PBEsol + Kubo-Greenwood predicts that random substitution of aluminum by silver in Al (Fm-3m) (2.9 per 100 lattice sites, atoms at rest, averaged over directions) has a residual electrical resistivity of 2.8 μΩ cm and a residual electrical resistivity normalized by defect concentration of 0.97 μΩ cm per % of sites.
PBEsol on r2SCAN geometries predicts that Zn diffusion via vacancies in W$_{2}$C (P-31m) (on W's site, paired with a vacancy of W) (remark: the same calculation in r2SCAN missed its lab check) has a Q at fixed vacancy concentration of 2.70 eV.